Calculated properties

Calculations on a (10-10) slab of magnesium ruthenium arsenide (MgRuAs) (P-62m) (5.8 Å thick) with DFT-LDA (remark: doubtful: it includes the strain energy of another functional's geometry) yield a surface energy of 1.67 J/m2.
Calculations on a B_{As} (q = 0) center in Nb5B2As (Fmmm) (32-atom supercell, referenced to the pure elements) with r2SCAN+D3(BJ) yield a formation energy of 1.61 eV.
With DFT (r2SCAN), we obtain for a Ni_{Co} center in intermetallic TaRhCo4 (F-43m) (1/16 substitution) a density of states within about 0.4 eV of the Fermi level of 0.991 states/eV per atom, a spin polarisation near the Fermi level of -56.76 % and a largest spin moment on one atom of 1.869 μB.
Calculations on Bi2Si3O9 (P63/m) with MACE-MPA-0 (machine-learned potential) yield a formation energy of -2.44 eV/atom.
Calculations on a V_{Ta} (q = 0) center in WTaS2Se2 (P3m1) (24-atom supercell, referenced to the pure elements) with TM (remark: doubtful: it includes the strain energy of another functional's geometry) yield a formation energy of 4.37 eV.
With PET-MAD-S 1.6 (machine-learned potential), we obtain for Ti4C2SbP (P-6m2) a bulk modulus of 147 GPa.
With DFT (r2SCAN), we obtain for an In_{Si} center in FeAg2SiS4 (Pc) (1/4 substitution) a substitution energy of 0.60 eV.
With DFT (PBEsol), we obtain for magnesium rhodium arsenide (Mg4Rh7As6) (Im-3m) a density of states within about 0.4 eV of the Fermi level of 0.346 states/eV per atom.